Calculated properties

gaseous InCl3(CO), name: carbonyltrichloroindium by ωB97M-V//ωB97X-D3(BJ) → In 5s share of the extra electron's orbital in the fragmented anion 40 %, Cl 3p share of the extra electron's orbital in the fragmented anion 32 %, In 5p share of the extra electron's orbital in the fragmented anion 19 %, share of the extra electron's orbital in the fragmented anion that lies outside the free atoms' occupied shells 7 %, root-mean-square radius of the extra electron's orbital in the fragmented anion 2.1 Å